Calculated properties

| Compound | Symmetry | Case | Theory | Remark | Result | lab value |
|---|---|---|---|---|---|---|
| ScNiGa2 | Cmcm | (010) surface, no spin | r2SCAN | - | surface energy 1.46 J/m^2 | - |
| orthorhombic Na1 O4 Sc1 Sn1 | Pmc21 | - | r2SCAN | - | density ρ 4.98 g cm⁻³; atomisation energy per atom 5.39 eV atom⁻¹ | - |
| orthorhombic Ce2 O8 Sr5 | Cmcm | - | r2SCAN | - | density ρ 5.50 g cm⁻³; formation energy with respect to competing phases 31 meV/atom; atomisation energy per atom 5.81 eV atom⁻¹ | - |
| tetragonal Cu2 Rb1 Se4 Ta1 | I-4m2 | - | r²SCAN+rVV10 | - | magnetization M 0.00 μB/atom | - |
| tetragonal Ga1 Rb1 Te2 | I4/mcm | - | r²SCAN+rVV10 | - | G 14 GPa; modulus of elasticity in tension 35 GPa | - |
| Si2O | R-3m | - | r2SCAN | - | theoretical electronic band gap 0.00 eV | - |
| tetragonal Al2 Gd2 O12 Si3 | I41/acd | - | r2SCAN | the magnetic order is undecided | magnetization M 0.00 μB/atom | - |
| tetragonal Ac1 N3 W1 | P41 | - | an optimally tuned hybrid (PBE-based) | - | SR exact-exchange weight from optimal tuning 12.5 %; spread of the Wannier function used for tuning 2.31 Å² | - |
| tetragonal Be9 Cu4 Pd5 | P4/mmm | - | r2SCAN | - | volume 10.5 Å³/atom | - |
| Ce2Ni4Al3 | Cmce | (111) surface, no spin | r2SCAN | - | surface energy 1.49 J/m^2 | - |
| LiBiO2(OH)2 | C2/m | - | r²SCAN+rVV10 | - | G 27 GPa; modulus of elasticity in tension 69 GPa | - |
| Fe3Au2Al2 | I4/mmm | - | r2SCAN | - | magnetization M 0.00 μB/atom | - |
| monoclinic Cu2 Pb3 S8 Sr4 | C2/m | - | r2SCAN | - | volume 25.0 Å³/atom | - |
| NbV2O6 | P21 | (100) surface | r2SCAN | on (100), with the saddle 0.06 eV below the gas | r2SCAN H2O(g) dissociative chemisorption barrier 0.00 eV | - |
| monoclinic Bi4 S9 Y2 | C2/m | - | r²SCAN+rVV10 | - | compression modulus 34 GPa | - |
| triclinic As2 Ge1 O7 | P-1 | - | r²SCAN+rVV10, averaged at 300 K | - | average hole effective mass 6.31 m₀ | - |
| BaPd5 | P6/mmm | - | r2SCAN | - | density ρ 9.58 g cm⁻³; formation energy with respect to competing phases -15 meV/atom; atomisation energy per atom 4.12 eV atom⁻¹; electronic DOS g(EF) 0.91 per eV per atom | density = 9.66 g/cm³ (CaCu5 type, X-ray density, X-ray powder diffraction) |
| rhombohedral As4 Ca1 Ge1 Na1 Sn3 | R-3m | - | r²SCAN+rVV10 | - | compression modulus 44 GPa | - |
| cubic Ca1 Ni4 Yb1 | F-43m | - | r2SCAN | - | G 48 GPa; modulus of elasticity in tension 127 GPa | - |
| orthorhombic Ca1 Cu1 Li1 Mo3 Na2 O12 | Ibca | - | r2SCAN | - | theoretical electronic band gap 1.40 eV | - |
| tetragonal Hf15 Te16 | I4mm | - | r²SCAN+rVV10 | - | density ρ 9.85 g cm⁻³; formation energy with respect to competing phases 16 meV/atom; atomisation energy per atom 5.34 eV atom⁻¹; electronic DOS g(EF) 0.35 per eV per atom | - |
| Lu2Sc3O7 | C2/m | (20-3) surface | PBEsol | - | surface energy 1.33 J/m^2 | - |
| monoclinic Ag1 Ba24 F23 N8(100) surface | Cm | - | r2SCAN | - | surface energy 0.25 J/m^2 | - |
| orthorhombic Al2 Fe1 Ga1 Mn2 | Pmmm | - | r2SCAN | - | density ρ 5.90 g cm⁻³; formation energy with respect to competing phases 2 meV/atom; atomisation energy per atom 3.79 eV atom⁻¹; electronic DOS g(EF) 0.28 per eV per atom | - |